Computed values

Compound	Space group	Method	Result
Mg3MoO6	R-3	r2SCAN	electrons per atom (filled shells, Mo 4d) 3.3; band centre from the valence band top (filled shells, Mo 4d) -4.38 eV; electrons per atom (filled shells, O 2p) 5.1; band centre from the valence band top (filled shells, O 2p) -2.06 eV
Mg5Rh4Ga2	P-1	r2SCAN	electrons per atom (filled shells, Rh 4d) 8.7; band centre from the Fermi level (filled shells, Rh 4d) -2.26 eV; electrons per atom (filled shells, Ga 4s) 1.2; band centre from the Fermi level (filled shells, Ga 4s) -7.10 eV; electrons per atom (filled shells, Ga 4p) 2.4; band centre from the Fermi level (filled shells, Ga 4p) -3.71 eV
6H-Ba₃InIr₂O₉	-	r2SCAN	electrons per atom (filled shells, Ba 5p) 5.9; band centre from the Fermi level (filled shells, Ba 5p) -11.88 eV; electrons per atom (filled shells, In 5s) 0.4; band centre from the Fermi level (filled shells, In 5s) -7.34 eV; electrons per atom (filled shells, In 5p) 0.7; band centre from the Fermi level (filled shells, In 5p) -5.09 eV
LaCuSnS₃	P2₁/m	r2SCAN	electrons per atom (filled shells, La 5d) 1.8; electrons per atom (filled shells, La 4f) 0.2; band centre from the valence band top (filled shells, La 4f) -2.02 eV; electrons per atom (filled shells, Cu 3d) 9.7; band centre from the valence band top (filled shells, Cu 3d) -2.04 eV; electrons per atom (filled shells, Sn 5s) 1.9
Rb₂Sn(IO₃)₆	R-3	r2SCAN	electrons per atom (filled shells, I 5p) 2.2; band centre from the valence band top (filled shells, I 5p) -4.87 eV; electrons per atom (filled shells, O 2p) 5.0; band centre from the valence band top (filled shells, O 2p) -2.14 eV
Y₂CuGa₅	I4mm	r2SCAN	electrons per atom (filled shells, Ga 4p) 2.1; band centre from the Fermi level (filled shells, Ga 4p) -2.89 eV
La₅Os₂O₁₂	C2/m	r2SCAN	electrons per atom (filled shells, La 5d) 1.1; band centre from the valence band top (filled shells, La 5d) -3.76 eV; electrons per atom (filled shells, La 4f) 0.2; band centre from the valence band top (filled shells, La 4f) -2.83 eV; electrons per atom (filled shells, Os 5d) 5.5; band centre from the valence band top (filled shells, Os 5d) -4.67 eV
KCuCoBr5	C2/c	r2SCAN+U+rVV10	electrons per atom (filled shells, Br 4p) 5.5; band centre from the valence band top (filled shells, Br 4p) -1.87 eV
Sc₆In₂B	Fm-3m	r2SCAN	electrons per atom (filled shells, B 2p) 2.8; band centre from the Fermi level (filled shells, B 2p) -2.03 eV
La2TaMoN5	P21	r2SCAN	electrons per atom (filled shells, Mo 4d) 4.1; band centre from the Fermi level (filled shells, Mo 4d) -4.27 eV; electrons per atom (filled shells, N 2p) 4.0; band centre from the Fermi level (filled shells, N 2p) -4.11 eV
CrFeSb₄	P2/m	r2SCAN	electrons per atom (filled shells, Cr 3d) 5.0; band centre from the Fermi level (filled shells, Cr 3d) -1.82 eV; electrons per atom (filled shells, Fe 3d) 7.0; band centre from the Fermi level (filled shells, Fe 3d) -1.82 eV; electrons per atom (filled shells, Sb 5s) 1.7; band centre from the Fermi level (filled shells, Sb 5s) -9.26 eV
calcium monosilicide	Pnma	r2SCAN	electrons per atom (filled shells, Si 3p) 3.6; band centre from the Fermi level (filled shells, Si 3p) -2.88 eV